[r²SCAN] TiAs in P63/mmc, As 3d core level, reference: arsenic, in space group 166: BE relative to EF = 40.49 eV, core-level shift (CLS) = -1.21 eV, initial-state contribution to the core-level shift = -1.17 eV, final-state contribution to the core-level shift = -0.05 eV
[r2SCAN + spin-orbit coupling] tetragonal Ag2AlBSe4 in I-4, n-type carriers: peak thermoelectric power factor per relaxation time at room temperature = 1.6 ×10¹⁰ W/(m K² s), peak thermoelectric power factor per relaxation time at 600 K = 4.3 ×10¹⁰ W/(m K² s), peak thermoelectric power factor per relaxation time at 900 K = 8.5 ×10¹⁰ W/(m K² s)